Calculated properties

At the HSE12s level, cubic BiRb2Cs (No. 225) shows a lowest optical phonon at the zone centre (negative if imaginary) of 36.41 cm⁻¹.

At the optB88-vdW level, tetragonal BaCa4Te5 (No. 139) (remark: doubtful: it includes the strain energy of another functional's geometry) shows an energy of formation of -1.75 eV per atom.

According to DFT (LDA), Ta3Mo3Al2C4 (P-3m1) has a computed band gap of 0.00 eV.

At the DFT (PBEsol) level, tetragonal CuNaC2 (No. 123) shows a mean electron mass of 0.33 electron masses.